niobium tungsten aluminum carbide (Nb₂W₂AlC₃) (P6₃/mmc)
functional: r2SCAN
ΔE_f: -0.32 eV per atom